Simulation summary

ReOF4⁻(g) → ReOF3⁻(g) + F(g)
functional: ωB97M-V//ωB97X-D3(BJ)
remark: not checked against measurements
dissociation energy at 0 K: 4.55 eV

unimolecular decomposition IrHF⁻ → F⁻ + IrH in vacuum
functional: ωB97M-V//ωB97X-D3(BJ)
remark: not checked against measurements
dissociation energy at 0 K: 3.23 eV

gas-phase cleavage of AuCl(NH3)⁺ into AuCl and NH3 with charge retention on NH3
functional: ωB97M-V//ωB97X-D3(BJ)
remark: not checked against measurements
dissociation energy at 0 K: 2.93 eV

TiCl2I⁻(g) → TiClI⁻(g) + Cl(g)
functional: ωB97M-V//ωB97X-D3(BJ)
remark: not checked against measurements; a ground state's spin is unsure
dissociation energy at 0 K: 5.28 eV

gas-phase release of a singly charged oxygen cation from IrO3⁺ to form IrO2
functional: ωB97M-V//ωB97X-D3(BJ)
remark: not checked against measurements; the double hybrid and the other functionals disagree; unsure, as CCSD(T) disagrees
dissociation energy at 0 K: 7.21 eV

gas-phase dissociation PCl2(NEtMe)⁻ → PCl(NEtMe)⁻ + Cl
functional: ωB97M-V//ωB97X-D3(BJ)
remark: not checked against measurements
dissociation energy at 0 K: 3.05 eV

gas-phase elimination of the OH⁻ anion from YI2(OH)⁻ to leave YI2
functional: ωB97M-V//ωB97X-D3(BJ)
remark: not checked against measurements
dissociation energy at 0 K: 5.19 eV

SiF3(SH)⁺ → SiF2(SH)⁺ + F (gas phase)
functional: ωB97M-V//ωB97X-D3(BJ)
remark: not checked against measurements
dissociation energy at 0 K: 4.03 eV

the gas-phase dissociation InCl2(OH)⁻ → InCl2⁻ + OH
functional: ωB97M-V//ωB97X-D3(BJ)
remark: not checked against measurements
dissociation energy at 0 K: 2.26 eV

gas-phase dissociation MoCl4(NMe2)⁺ → MoCl4⁺ + NMe2
functional: ωB97M-V//ωB97X-D3(BJ)
remark: not checked against measurements
dissociation energy at 0 K: 2.08 eV

gas-phase dissociation GeH2(NMe2)⁻ → GeH(NMe2)⁻ + H
functional: ωB97M-V//ωB97X-D3(BJ)
remark: not checked against measurements
dissociation energy at 0 K: 2.96 eV

gas-phase dissociation WF5(NEt2)⁺ → WF4(NEt2)⁺ + F
functional: ωB97M-V//ωB97X-D3(BJ)
remark: not checked against measurements; the ion is at best metastable
dissociation energy at 0 K: 3.06 eV

the gas-phase dissociation AlH2(NHMe)⁻ → AlH2⁻ + NHMe
functional: ωB97M-V//ωB97X-D3(BJ)
remark: not checked against measurements; the ion is at best metastable
dissociation energy at 0 K: 3.04 eV

gas-phase cleavage of W(C6H6)(CO)2⁺ into W(CO)2 and C6H6 with charge retention on C6H6
functional: ωB97M-V//ωB97X-D3(BJ)
remark: not checked against measurements
dissociation energy at 0 K: 6.02 eV

the gas-phase dissociation SiH2Me⁺ → SiH2 + CH3⁺
functional: ωB97M-V//ωB97X-D3(BJ)
remark: not checked against measurements
dissociation energy at 0 K: 5.20 eV

gas-phase dissociation SiMe3(OAc)⁻ → SiMe3 + OAc⁻
functional: ωB97M-V//ωB97X-D3(BJ)
remark: not checked against measurements; the ion is at best metastable
dissociation energy at 0 K: 1.24 eV

unimolecular decomposition SbHBr⁻ → Br⁻ + SbH in vacuum
functional: ωB97M-V//ωB97X-D3(BJ)
remark: not checked against measurements
dissociation energy at 0 K: 1.04 eV

gas-phase dissociation W(tBu)Cl5⁻ → W(tBu)Cl4⁻ + Cl
functional: ωB97M-V//ωB97X-D3(BJ)
remark: not checked against measurements; far from the other functionals
dissociation energy at 0 K: 2.56 eV

the gas-phase dissociation Ru(Me-amd)2⁺ → Ru(Me-amd)⁺ + Me-amd, Me-amd: N,N'-dimethylacetamidinato
functional: ωB97M-V//ωB97X-D3(BJ)
remark: not checked against measurements; a ground state's spin is unsure
dissociation energy at 0 K: 3.96 eV

gas-phase dissociation GeEtCl⁺ → GeCl⁺ + C2H5
functional: ωB97M-V//ωB97X-D3(BJ)
remark: not checked against measurements
dissociation energy at 0 K: 1.38 eV

gas-phase release of a singly charged chlorine cation from AlCl2(NSi2H6)⁺ to form AlCl(NSi2H6)
functional: ωB97M-V//ωB97X-D3(BJ)
remark: not checked against measurements
dissociation energy at 0 K: 8.65 eV

MoO2(OH)⁺ → MoO(OH)⁺ + O (gas phase)
functional: ωB97M-V//ωB97X-D3(BJ)
remark: not checked against measurements; unsure, as CCSD(T) disagrees
dissociation energy at 0 K: 4.96 eV

gas-phase dissociation 1,3-C4F6⁻ → CF2CFCFCF⁻ + F, parent molecule: hexafluoro-1,3-butadiene
functional: ωB97M-V//ωB97X-D3(BJ)
remark: not checked against measurements
dissociation energy at 0 K: 3.08 eV

gas-phase dissociation AlCl2(Me-amd)⁻ → AlCl(Me-amd)⁻ + Cl, Me-amd: N,N'-dimethylacetamidinato
functional: ωB97M-V//ωB97X-D3(BJ)
remark: not checked against measurements; the ion is at best metastable; a dipole-bound anion wouldn't show in this basis
dissociation energy at 0 K: 4.32 eV